Computed values

## TaVMoP3 (P3m1)
r2SCAN meta-GGA results
resistivity–mean free path product in the basal plane: 16.02 10⁻¹⁶ Ω m²
(ρλ)_c: 26.00 10⁻¹⁶ Ω m²
Poisson's ratio (Voigt–Reuss–Hill average): 0.231
longitudinal wave velocity of the polycrystalline aggregate: 6.907 km/s
speed of sound (shear waves, polycrystal): 4.083 km/s
Debye characteristic temperature from elastic data: 552.2 K

## molybdenum, -0.8% biaxial strain parallel to (001)
r2SCAN meta-GGA results
resistivity–mean free path product in the basal plane: 6.115 10⁻¹⁶ Ω m²
(ρλ)_c: 6.226 10⁻¹⁶ Ω m²
ΔE vs. the undeformed cell: 3.486 meV/atom
mean in-plane normal stress in the tension-positive convention: -4.534 GPa

## IrRu$_3$ (P$\bar{6}$m2)
r2SCAN meta-GGA results
resistivity–mean free path product in the basal plane: 5.094 10⁻¹⁶ Ω m²
(ρλ)_c: 5.813 10⁻¹⁶ Ω m²

## Ag$_2$CuRu (P3m1)
r2SCAN meta-GGA results
resistivity–mean free path product in the basal plane: 7.195 10⁻¹⁶ Ω m²
(ρλ)_c: 12.45 10⁻¹⁶ Ω m²

## rock-salt niobium(IV) carbide (Fm$\bar{3}$m), +0.8% biaxial strain parallel to (111)
DFT (PBEsol) results
resistivity–mean free path product in the basal plane: 7.222 10⁻¹⁶ Ω m²
(ρλ)_c: 7.001 10⁻¹⁶ Ω m²
ΔE vs. the undeformed cell: 2.642 meV/atom
mean in-plane normal stress in the tension-positive convention: 4.718 GPa

## fcc lanthanum metal, -2% biaxial strain parallel to (001)
DFT (PBE) results
resistivity–mean free path product in the basal plane: 7.735 10⁻¹⁶ Ω m²
(ρλ)_c: 7.411 10⁻¹⁶ Ω m²
ΔE vs. the undeformed cell: 3.635 meV/atom
mean in-plane normal stress in the tension-positive convention: -0.816 GPa

## aluminium, -0.75% biaxial strain parallel to (001)
DFT (PBE) results
resistivity–mean free path product in the basal plane: 5.051 10⁻¹⁶ Ω m²
(ρλ)_c: 4.959 10⁻¹⁶ Ω m²

## hexagonal niobium diboride, P = 4 GPa
DFT (PBEsol) results
resistivity–mean free path product in the basal plane: 6.148 10⁻¹⁶ Ω m²
(ρλ)_c: 5.674 10⁻¹⁶ Ω m²